Within r2SCAN ΔSCF on r2SCAN+rVV10 geometries, an F atom (bonded to C, and to W of the surface) of intact adsorbed hexafluoroacetylacetone (enol) on bare (110)-oriented tungsten surface (adsorbed at a surface density of 0.88 × 10¹⁴ per cm²) (remark: not checked against measurements) is found to have a core-level F 1s binding-energy shift (relative to F bonded to C in gaseous Hhfac, a mean over 3 such atoms, after adding the adsorbate-free surface's work function) of -2.32 eV, an initial-state part of the F 1s shift (relative to F bonded to C in gaseous Hhfac, a mean over 3 such atoms, after adding the adsorbate-free surface's work function) of 0.36 eV and a final-state (screening) part of the F 1s shift (relative to F bonded to C in gaseous Hhfac, a mean over 3 such atoms, after adding the adsorbate-free surface's work function) of -2.68 eV.
Within PBEsol ΔSCF on r2SCAN+rVV10 geometries, an F atom (in ClF; bonded to Cl) of reacted ClF3 (split into ClF (on O) and 2 × F (on Hf)) on bare monoclinic HfO2(001) (coverage 0.95 per nm²) (remark: not checked against measurements; the surface is metastable, as it has a lower form; other products may be lower; less sure, as electrons probably drifted into a level that the hole pulls down) is found to have a F 1s chemical shift referenced to gas-phase ClF3, mean of 3 F bonded to Cl of -3.24 eV.
An F atom (in F5Mo; bonded to Mo; one of 5 alike) of the adsorbed product of the step MoF6 → MoF5* + F* on bare (111)-oriented platinum surface (adsorbed at a surface density of 0.94 × 10¹⁴ per cm²) was studied in PBEsol ΔSCF on r2SCAN+rVV10 geometries (remark: not checked against measurements; the program warned about the relaxation's electronic state; the product may have lower forms; a charge-transfer final state, so the main line may lie higher), where its F 1s binding energy shift relative to F bonded to Mo in gas-phase MoF6 (work function of the adsorbate-free surface added) equals -3.94 eV.
Within r2SCAN ΔSCF on r2SCAN+rVV10 geometries, an F atom (bonded to Mo, and to Zn of the surface; one of 2 alike) of intact adsorbed MoF6 on fluorinated wurtzite ZnO(10-10), with 11.9 F per nm² (coverage 0.75 per nm²) (remark: not checked against measurements; the surface is metastable, as it has a lower form; partly dissociated, with a bond stretched by over 18%; at best metastable, as a reacted form is lower; a bond of the surface opens) is found to have a F 1s BE shift (reference: F attached to Mo in MoF6 vapor) of -1.48 eV, an initial-state contribution to the F 1s core-level shift relative to F bonded to Mo in gas-phase MoF6 of -0.41 eV and a core-hole screening part of the F 1s CLS relative to F bonded to Mo in an isolated MoF6 molecule of -1.07 eV.
Within PBEsol ΔSCF on r2SCAN+rVV10 geometries, an F atom (in F5W; bonded to W, and to Ga of the surface; F-W 2.06 Å, F-surface Ga 1.90 Å) of reacted WF6 (split into F5W (on Ga and O) and F (on Ga)) on adsorbate-free β-Ga2O3(010) (adsorbed at a surface density of 0.73 × 10¹⁴ per cm²) (remark: not checked against measurements; the surface is metastable, as it has a lower form; other products may be lower) is found to have a F 1s BE shift (reference: F attached to W in WF6 vapor) of -2.05 eV.
Within PBEsol ΔSCF on r2SCAN+rVV10 geometries, an F atom (in F3Si; bonded to Si) of reacted SiF4 (split into F3Si (on Ta) and F (on Ta)) on bare (110)-oriented tantalum surface (adsorbed at a surface density of 0.81 × 10¹⁴ per cm²) (remark: not checked against measurements; other products may be lower) is found to have a F 1s binding energy shift relative to F bonded to Si in gas-phase SiF4 (work function of the adsorbate-free surface added) of -3.74 eV.
Within PBEsol ΔSCF on r2SCAN+rVV10 geometries, an F atom (in F4W; bonded to W; accepting an H bond from O; one of 3 alike) of the adsorbed product of the step O-H* + O-WF5* → (O)2WF4* + HF (earlier: WF6 binds at O-H and loses F as HF) on a-InGaZnO4 with OH coverage of 6.9 nm⁻² (adsorbed at a surface density of 0.86 × 10¹⁴ per cm²) (remark: not checked against measurements; one small patch, and a learned potential made the glass; the surface is metastable, as it has a lower form; the product may have lower forms) is found to have a F 1s BE shift (reference: F attached to W in WF6 vapor) of -3.48 eV.
An F atom (bonded to C of the surface) of reacted ClF3 (split into ClF (with no bond to the surface), CH3F (with CH3 from the slab, with no bond to the surface) and F (on Si)) on amorphous SiO2 surface with Si-CH3 species at an areal density of 4.1 nm⁻² (adsorbed at a surface density of 0.69 × 10¹⁴ per cm²) was studied in PBEsol ΔSCF on r2SCAN+rVV10 geometries (remark: not checked against measurements; one small patch, and a learned potential made the glass; other products may be lower), where its F 1s chemical shift referenced to gas-phase ClF3, mean of 3 F bonded to Cl equals -1.96 eV.
An F atom (in C4HF6; bonded to C; F-C 1.31 Å; one of 2 alike) of reacted hexafluorobutadiene (turned into C4HF6 (with H from the slab, on Ru)) on ruthenium (0001) bearing a complete H adlayer in the fcc positions (adsorbed at a surface density of 0.99 × 10¹⁴ per cm²) was studied in RPBE ΔSCF on r2SCAN+rVV10 geometries (remark: not checked against measurements; other products may be lower), where its ΔE_B(F 1s) + Φ(adsorbate-free surface), relative to gaseous C4F6 F bonded to C at 1.31 Å equals -2.17 eV.
An F atom (bonded to Ta, and to Rh of the surface; one of 2 alike) of intact adsorbed TaF5 on bare (111)-oriented rhodium surface (adsorbed at a surface density of 1.01 × 10¹⁴ per cm²) was studied in r2SCAN ΔSCF on r2SCAN+rVV10 geometries (remark: not checked against measurements), where its ΔE_B(F 1s) + Φ(adsorbate-free surface), relative to the average over 5 F bonded to Ta in gaseous TaF5 equals -3.88 eV, its initial-state part of the F 1s shift (relative to F bonded to Ta in gaseous TaF5, a mean over 5 such atoms, after adding the adsorbate-free surface's work function) equals -0.89 eV and its final-state (screening) part of the F 1s shift (relative to F bonded to Ta in gaseous TaF5, a mean over 5 such atoms, after adding the adsorbate-free surface's work function) equals -2.99 eV.
An F atom (bonded to C; one of 6 alike) of intact adsorbed hexafluoroacetylacetone (enol) on bare Cu(111) (coverage 1.14 per nm²) was studied in PBEsol ΔSCF on r2SCAN+rVV10 geometries (remark: not checked against measurements), where its core-level F 1s binding-energy shift (relative to F bonded to C in gaseous Hhfac, a mean over 6 such atoms, after adding the adsorbate-free surface's work function) equals -2.26 eV.